Task: estimate the hybrid DFT (HSE06) result for a vacant Sn site in rutile tin dioxide (charge -1, spin 1/2, about C1 symmetry, nucleus: Sn with 6 O at 1.95 to 2.10 Å, 4.43 Å from the atom with the most spin) (remark: the state is in doubt; the isotropic part lacks core polarization).
Answer: principal ¹¹⁹Sn hyperfine value (smallest in size) 14.2 MHz, principal ¹¹⁹Sn hyperfine value (middle in size) 14.8 MHz and principal ¹¹⁹Sn hyperfine value (largest in size) 15.3 MHz